Simulation summary

Within rev-vdW-DF2//r2SCAN+rVV10, the etch step (*Si)2(*SiH)Si(NH2) + H2O(g) + H2O(g) → (*Si)2Si(NH2)(OH) + *SiH2 + H2O(g) (H2O breaking the Si-Si dimer bond, with a second H2O as the proton's relay) on Si(100)-(2×1) fully covered by NH₂–Si–Si–H dimers, all oriented the same way within the row (1.18 nm² cell) (remark: r2SCAN+rVV10 missed its lab check on barriers; the saddle may be that of another motion) is found to have a ΔE‡ relative to the adsorbed reactants of 1.66 eV, a TS energy relative to isolated reactants of 0.56 eV and a backward barrier from the surface-bound products of 1.92 eV.
The reaction Cl* + H* → HCl(g) (recombinative desorption) at the two atoms of the upper terrace's last dimer (Ge-Cl and Ge-H) on otherwise H-passivated Si(001)-2×1 surface with rebonded SB steps (4.73 nm² cell) was studied in rev-vdW-DF2//r2SCAN+rVV10 (remark: r2SCAN+rVV10 missed its lab check on barriers; no saddle was found), where its forward reaction barrier, Ea,fwd equals 1.85 eV.
The etch step (*O)2SiF2 + CF2(g) → (*O)SiF2-CF2-*O (CF2 inserting into the Si-O back bond; once the site has reacted with 1 HF) on amorphous SiO2 with 4.1 F per nm² (at a site with one Si that starts bonded to F at 1.56, F at 1.57, O at 1.60 and O at 1.60 Å, whose 1.60 Å bond breaks, 1.45 nm² cell) was studied in HSE06-D3(BJ)//r2SCAN+rVV10 with a CCSD(T) cluster correction (remark: r2SCAN+rVV10 missed its lab check on barriers; one patch of a glass that a learned potential made; one site of one small amorphous model; the surface is metastable, as it has a lower form), where its ΔE‡ relative to the adsorbed reactants equals 0.93 eV, its TS energy relative to isolated reactants equals 0.71 eV, its back-reaction barrier equals 1.23 eV and its largest energy rise from any state to a later one on the reaction profile (overall barrier) equals 0.93 eV.
Within r2SCAN+rVV10, the reaction Si-O + NH3 → Si-NH2 + H-O of one molecule with one Si-O bond in amorphous Y2Si2O7 (at one 1.67 Å bond picked as typical, with the attacked Si bonded to 4 O, and the leaving O to 2 Si at an angle of 123° to the bond) (remark: barely checked against measurements; a learned potential made the glass; other bonds change too; probably about 0.2 eV too low, to judge by coupled cluster on molecules; the search is unsure in glasses with a metal; includes the molecule's move from another atom, where it may react more easily) is found to have a barrier to reaction from the molecule's energetically most favourable state beside the bond of 0.59 eV.
The etch step Br2(g) → Br (on a further Ge) + Br (on the site's own Ge), with the surface's Ge-Ge and Ge-Ge parted, and Ge-H formed (the first reaction of Br2 near the Ge-Ge chain bond of (*Ge)(*GeH)2GeH) on Ge(110), with one H on each top Ge atom (1.36 nm² cell) was studied in HSE06-D3(BJ)//r2SCAN+rVV10 (remark: r2SCAN+rVV10 missed its lab check on barriers; another bond may react more easily), where its ΔE‡ relative to the adsorbed reactants equals 0.97 eV, its TS energy relative to isolated reactants equals 0.59 eV and its back-reaction barrier equals 1.26 eV.
The reaction H(g) + SiH2Cl* → SiH2* + HCl(g) (abstraction by a radical) at a surface C atom on otherwise H-covered diamond(111) (a neighbouring C bears H, 0.88 nm² cell) was studied in ωB97M-V//r2SCAN+rVV10 with a CCSD(T) cluster correction (remark: r2SCAN+rVV10 missed its lab check on barriers), where its forward reaction barrier from the adsorbed state equals 0.67 eV, its ETS relative to separated reactants equals 0.69 eV, its backward barrier from the adsorbed products equals 0.80 eV and its ΔE‡_overall, largest rise from any state to a subsequent one, desorption step included equals 0.69 eV.
The reaction ZnEt2 → ZnEt* + Et* (dissociative adsorption) on adsorbate-free Pd(111) (1.05 nm² cell) was studied in r2SCAN+rVV10 (remark: this method missed its lab check on barriers; no saddle was found; r2SCAN+rVV10's magnetism here may be an artefact), where its ΔE‡ (from the start of the path) equals 0.00 eV.
Within HSE06-D3(BJ)//r2SCAN+rVV10, the reaction H2O → OH* + H* (dissociative adsorption) on clean monoclinic WO₃(001) (1.08 nm² cell) (remark: r2SCAN+rVV10 missed its lab check on barriers) is found to have a forward reaction barrier from the adsorbed state of 1.25 eV, an ETS relative to separated reactants of 0.24 eV, a reverse barrier height Eb,rev of -0.09 eV and a maximum uphill energy along the reaction pathway, from any state to any later one of 1.33 eV.
Within RPBE//r2SCAN+rVV10, the reaction CH3* + H* → CH2* + H2(g) (elimination from an adsorbed fragment; the group's H leaves with the other site's H) at two bonded surface atoms (Si-CH3 and C-H) on otherwise H-terminated 4H-SiC(112̄0) (1.07 nm² cell) (remark: not checked against measurements) is found to have a barrier height ΔE‡ of 4.40 eV.
Within r2SCAN+rVV10, the etch step Cl2(g) → Cl (on 1 Al) + Cl (on 1 O), with the surface's Al-O formed (Cl2 breaking its Cl-Cl bond) on pristine amorphous Al₂O₃ (1.11 nm² cell) (remark: not checked against measurements; one patch of a glass that a learned potential made) is found to have a ΔE‡ relative to the adsorbed reactants of 0.66 eV, a TS energy relative to isolated reactants of -0.04 eV and a back-reaction barrier of 0.24 eV.
The ligand transfer Cl* + Al(CH3)3 → CH3* + AlCl(CH3)2, which hands CH3 to the added Co atom (originally bonded to 4 Cl) on CoCl2(10-14) with one added CoCl2 unit (1.49 nm² cell) was studied in RPBE//r2SCAN+rVV10 (remark: r2SCAN+rVV10 missed its lab check on barriers; a higher saddle may lie on the way; a lower path may exist; the saddle covers only part of the step), where its intrinsic barrier from the adsorbed state equals -0.16 eV, its transition state energy with respect to the separated reactants equals 0.08 eV and its max_(i<j) (Ej − Ei) along the reaction path, including desorption equals 0.60 eV.
Within r2SCAN+rVV10, the etch step (*NH)(*O)Si(OH)2 + H2O(g) + H2O(g) → (*NH)Si(OH)3 + *OH + H2O(g) (H2O breaking the Si-O back bond, with a second H2O as the proton's relay; once the site has reacted with 1 H2O) on a-Si₂N₂O slab carrying 1.7 NH₂, 3.4 OH and 3.4 NH per nm² of surface (at the Si that starts bonded to O at 1.62, O at 1.63, O at 1.66 and N at 1.71 Å, whose 1.66 Å bond breaks, 1.18 nm² cell) (remark: this method missed its lab check on barriers; a higher saddle may lie on the way; its edge-sharing tetrahedra may be unusually reactive; one patch of a glass that a learned potential made; one site of one small amorphous model; the saddle covers only a later part of the step; the surface is metastable, as it has a lower form) is found to have a ΔE‡ relative to the adsorbed reactants of 2.31 eV and a TS energy relative to isolated reactants of 0.72 eV.
The etch step (*N)2(*NH)SiF + HF(g) → (*N)2SiF2···*NH2 (HF adding across the Si-N back bond (to *NH); biaxially strained by +4%) on β-Si₃N₄(0001) with NH₂ and NH coverages of 6.0 and 6.0 nm⁻² (1.62 nm² cell) was studied in HSE06-D3(BJ)//r2SCAN+rVV10 with a CCSD(T) cluster correction (remark: r2SCAN+rVV10 missed its lab check on barriers; a higher saddle may lie on the way), where its ΔE‡ relative to the adsorbed reactants equals 1.49 eV.
The reaction In(CH3)3(g) + NH2* → NH(In(CH3)2)* + CH4(g) (exchange with a surface group; the two bonds swap partners) at a surface In atom on otherwise clean (101̄0)-oriented InN surface (a neighbouring N bears H, 1.61 nm² cell) was studied in r2SCAN+rVV10 (remark: not checked against measurements; other bonds change too; the surface rearranged as it relaxed), where its ΔE‡ (from the start of the path) equals 1.67 eV, its ETS relative to separated reactants equals -0.70 eV and its backward barrier from the adsorbed products equals 1.43 eV.
The etch step *HfF5 + HF(g) → *HfF5-F + H (on 1 O) (HF splitting its H-F bond) on amorphous-phase HfO₂, θ(F) = 6.7 nm⁻² (at a site where one Hf atom starts bonded to F at 1.89, F at 2.06, F at 2.09, F at 2.15, F at 2.16, O at 1.96 Å, 1.19 nm² cell) was studied in HSE06-D3(BJ)//r2SCAN+rVV10 (remark: not checked against measurements; one patch of a glass that a learned potential made; one site of one small amorphous model; the surface is metastable, as it has a lower form), where its intrinsic barrier from the adsorbed state equals 0.30 eV, its transition state energy with respect to the separated reactants equals -0.12 eV and its transition-state energy relative to the final state, ETS − EFS equals 0.28 eV.
Within r2SCAN+rVV10, the reaction Nb-O + NH3 → Nb-NH2 + H-O of one molecule with one Nb-O bond in amorphous Nb2O5 (at one 2.05 Å bond picked as typical, with the attacked Nb bonded to 7 O, and the leaving O to 2 Nb at an angle of 110° to the bond) (remark: barely checked against measurements; a learned potential made the glass; other bonds change too; probably about 0.2 eV too low, to judge by coupled cluster on molecules; the search is unsure in glasses with a metal; includes the molecule's move from another atom, where it may react more easily; the attacked bond doesn't fully break) is found to have a barrier to reaction from the molecule's energetically most favourable state beside the bond of 2.08 eV.
Within RPBE//r2SCAN+rVV10, the reaction AsH2* → AsH* + H* (decomposition of an adsorbed fragment; the group's H moves to a surface P atom that is three or more bonds from its site) at two bonded surface atoms (In-AsH2 and P-H) on otherwise clean (110)-oriented InP surface (1.47 nm² cell) (remark: r2SCAN+rVV10 missed its lab check on barriers) is found to have a forward reaction barrier, Ea,fwd of 1.26 eV and a reverse barrier height Eb,rev of 0.67 eV.
The reaction AsH2C(CH3)3(g) + Cl* → AsHC(CH3)3* + HCl(g) (exchange with a surface group; the molecule's H atom bonds to the surface group's Cl atom, and the rest of the molecule stays on the surface) at a surface Ga atom on otherwise clean GaAs(001)-c(4×4)α (a neighbouring As bears H, the dimer is the middle one of its block, 1.28 nm² cell) was studied in r2SCAN+rVV10 (remark: not checked against measurements; the barrier may be largely the molecule's release from another site), where its forward reaction barrier from the adsorbed state equals 1.72 eV and its ETS relative to separated reactants equals 0.61 eV.
Within rev-vdW-DF2//r2SCAN+rVV10, the reaction ZnEt2 → ZnEt* + Et* (dissociative adsorption) on clean (101̄0) facet of wurtzite-phase ZnO (1.34 nm² cell) (remark: r2SCAN+rVV10 missed its lab check on barriers; a lower path may exist) is found to have a forward reaction barrier from the adsorbed state of -0.05 eV, an ETS relative to separated reactants of -1.40 eV and a maximum uphill energy along the reaction pathway, from any state to any later one of 0.11 eV.